pristine Co(0001), surface Co atom (bonded to 9 Co, and to O of the adsorbate; 0.1 Å above the adsorbate-free surface's top heavy atom; one of 2 alike) beside intact adsorbed EtCOOH, 1.19 nm⁻² coverage by r2SCAN on r2SCAN+rVV10 geometries => ground-state Bader charge of Co 0.12 e, final-state partial charge on Co from Bader analysis, including the charge of the core hole 0.01 e, Co local magnetic moment (spin part, ground state) 1.90 μB, Co atomic spin moment (core-hole state) 0.55 μB
Co_i in amorphous Na2Si2O5, total charge +2, sample mean over the set of cells by r2SCAN (remark: a learned potential made the glass) => Bader charge of Co at the start of migration 1.30 e, N↑ − N↓ in the initial state of migration 3 μB, d_min(Co–X), X = any atom, migration initial state 1.89 Å, elastic strain energy of the glass network at the start of migration 3.27 eV
Au (space group Fm-3m), vacancy-mediated Co diffusion, substituting for Au, as a complex with a vacant Au site by r2SCAN => cobalt Bader net charge in the minimum-energy state 0.66 e, m_Co, lowest-energy state 2.06 μB, relaxation volume in the lowest-energy state -11.1 Å³, shortest Co-Au distance in the lowest-energy state 2.85 Å
bare monoclinic HfO2(-111), Co atom (bonded to 7 C, and to Hf of the surface) of intact adsorbed CoCp(CO)2, coverage 0.76 per nm² by r2SCAN on r2SCAN+rVV10 geometries => ground-state Bader charge of Co 0.52 e, final-state partial charge on Co from Bader analysis, including the charge of the core hole 0.41 e, ΔN_Bader of the adsorbate (core-hole state minus ground state, overestimates charge transfer) 0.25
β-Si3N4(0001) with 6.0 NH2 and 6.0 NH per nm², Co atom (in a molecule with no bond to the surface; bonded to 5 C and Co; one of 2 alike) of intact adsorbed dicobalt hexacarbonyl tert-butylacetylene, coverage 0.67 per nm² by r2SCAN on r2SCAN+rVV10 geometries => ground-state Bader charge of Co 0.55 e
IrSi (space group Pnma), Co interstitial (Co_i) by r2SCAN => Bader charge on Co -0.60 e, atomic magnetic moment of cobalt 0.77 μB, relaxation volume 9.8 Å³, shortest Co-Si interatomic distance 2.16 Å, shortest Co-Ir interatomic distance 2.54 Å
Co_i in amorphous Al2SiO5, charge state q = 0, lowest-energy site per supercell, averaged over supercells by r2SCAN (remark: a learned potential made the glass) => Bader charge of Co 0.21 e, total spin moment of the cell 1 μB